Computed values

Calculations on VMnSrBaO6 (#216) with AM05 yield an atomic volume of 11.3 Å3/atom.